monoclinic Se4 Sn2 Te2 Ti1 in No. 12 by mBEEF (remark: doubtful: it includes the strain energy of another functional's geometry) → mixing enthalpy with respect to P-31m Sn2TiSe6 and P-31m Sn2TiTe6 17.54 meV/atom